Within r²SCAN+rVV10, the Fe(110)/anti-CdI2-type Ta₂C(011̄1) interface is found to have a work of interfacial separation per unit area of 4.17 J/m^2, a work of adhesion (lesser of the work of separation and twice the metal surface energy) of 4.17 J/m^2, a contact angle θ of 62.0 ° and a film–substrate separation of 2.05 Å.
P6/mmm YbSi2(10-11) on F-43m ZnS(110) was studied in r²SCAN+rVV10 (remark: this method failed a lab check: work of separation), where its interface separation energy equals 1.11 J/m^2.